Simulation summary

crystalline W3Nb on amorphous Al2O3 with 7 O/nm² between them by r²SCAN (remark: a learned potential made the glass; this method failed its lab check) => gate electrode EWF 4.653 eV
a-ZrO2–OsRu interface by r²SCAN (remark: a learned potential made the glass; this method failed a lab check: effective work function on HfO₂) => gate electrode EWF 4.513 eV
a-Al2O3–largely disordered CaPt interface, with 2 O/nm² at the interface by r²SCAN (remark: a learned potential made the glass; this method failed its lab check) => gate electrode EWF 3.397 eV
a-HfSiO4–crystalline NbN interface, with 4.5 O/nm² at the interface by r²SCAN (remark: a learned potential made the glass; this method failed its lab check) => gate electrode EWF 5.069 eV
crystalline MoTiN2 on amorphous Al2O3 by r²SCAN (remark: a learned potential made the glass; this method failed its lab check) => gate electrode EWF 3.566 eV
a-Al2O3–crystalline Mo3Ir interface, with 7 O/nm² at the interface by r²SCAN (remark: a learned potential made the glass; this method failed its lab check) => gate electrode EWF 5.204 eV
a-Al2O3–largely disordered BeW interface, with 7 O/nm² at the interface by r²SCAN (remark: a learned potential made the glass; this method failed its lab check) => gate electrode EWF 4.762 eV
a-ZrO2–crystalline Ti3HfN4 interface, with 4.5 O/nm² at the interface by r²SCAN (remark: a learned potential made the glass; this method failed its lab check) => gate electrode EWF 4.647 eV
a-Al2O3–CrHf interface by r²SCAN (remark: a learned potential made the glass; this method failed a lab check: effective work function on HfO₂) => gate electrode EWF 3.568 eV
a-Al2O3–crystalline Mo3Ti interface, with 2 O/nm² at the interface by r²SCAN (remark: a learned potential made the glass; this method failed its lab check) => gate electrode EWF 4.263 eV
a-Al2O3–crystalline WZrC2 interface, with 4.5 O/nm² at the interface by r²SCAN (remark: a learned potential made the glass; this method failed its lab check) => gate electrode EWF 4.172 eV
a-SiO2–Pd3Ta interface by r²SCAN (remark: a learned potential made the glass) => gate electrode EWF 4.375 eV, metal work function after separation from the dielectric 4.501 eV, work of adhesion Wad for rigid separation 0.491 J/m2
a-ZrO2–Ag3Mg interface by r²SCAN (remark: a learned potential made the glass; this method failed a lab check: effective work function on HfO₂) => gate electrode EWF 3.625 eV
a-HfO2–largely disordered La interface, with 7 O/nm² at the interface by r²SCAN (remark: a learned potential made the glass; this method failed its lab check) => gate electrode EWF 3.243 eV
Y3Pd on amorphous Al2O3 by r²SCAN (remark: a learned potential made the glass; this method failed a lab check: effective work function on HfO₂) => gate electrode EWF 3.444 eV
a-ZrO2–Co3Mo interface by r²SCAN (remark: a learned potential made the glass; this method failed a lab check: effective work function on HfO₂) => gate electrode EWF 4.293 eV
a-HfO2–crystalline WZrN2 interface, with 4.5 O/nm² at the interface by r²SCAN (remark: a learned potential made the glass; this method failed its lab check) => gate electrode EWF 4.341 eV
Zr3Fe on amorphous HfO2 by r²SCAN (remark: a learned potential made the glass; this method failed a lab check: effective work function on HfO₂) => gate electrode EWF 3.501 eV
a-ZrO2–crystalline TaAlN2 interface, with 2 O/nm² at the interface by r²SCAN (remark: a learned potential made the glass; this method failed its lab check) => gate electrode EWF 3.896 eV
crystalline CrTi on amorphous HfO2 with 4.5 O/nm² between them by r²SCAN (remark: a learned potential made the glass; this method failed its lab check) => gate electrode EWF 3.887 eV
a-ZrO2–crystalline MoAlC2 interface, with 7 O/nm² at the interface by r²SCAN (remark: a learned potential made the glass; this method failed its lab check) => gate electrode EWF 3.962 eV
a-HfO2–AgFe interface by r²SCAN (remark: a learned potential made the glass; this method failed a lab check: effective work function on HfO₂) => gate electrode EWF 3.977 eV
a-SiO2–ScW interface by r²SCAN (remark: a learned potential made the glass) => gate electrode EWF 3.343 eV, metal work function after separation from the dielectric 3.040 eV, work of adhesion Wad for rigid separation 3.287 J/m2
a-Al2O3–largely disordered Al3Ir interface, with 2 O/nm² at the interface by r²SCAN (remark: a learned potential made the glass; this method failed its lab check) => gate electrode EWF 3.650 eV